When diffusion of the Co self-interstitial along the coincidence interface of CoAl(110) with Si-terminated 3C-SiC(111) (coincidence-site match of 8:11 surface cells, θ = 12.4°, SiC strain 3.1%, -3.3%) is calculated with r²SCAN (remark: this method missed its lab check; an idealized interface; the host has moments that may be an artifact; not relaxed in its magnetic state; the interface was relaxed in a higher electronic state), the defect formation energy at the boundary minus that of the same defect in bulk CoAl is -4.97 eV.